At the r²SCAN+rVV10 level, one Ni adatom on free-standing monolayer h-BN with a Stone-Wales defect (at its adsorption site for approach from above, sheet supercell of 72 atoms) (remark: the atom heals the defect) shows an energy of the highest occupied state referenced to the atom-side vacuum level of -4.18 eV and an E_LUMO vs. vacuum level on the side with the atom of -2.66 eV. At the r²SCAN+rVV10 level, a single Cu adatom on Ir(111) with a quarter monolayer of C (remark: the added element's arrangement is assumed) shows a minimum adatom–Ir distance at the TS of the lowest-barrier hop of 2.44 angstrom, a perpendicular height at the transition state for the most favourable hop, referenced to the clean surface's highest atom of 0.87 angstrom, a Bader charge at the saddle point of the lowest-barrier hop of 0.44 e and a magnitude of the adatom's Hirshfeld spin moment at the transition state of the lowest-barrier hop of 0.00 μB.